DFT results

When tetragonal NiLaGe₃ [No. 107] (element: Ni) is calculated with r²SCAN, the mean Ni 2p3/2 core-level shift due to screening is -0.01 eV.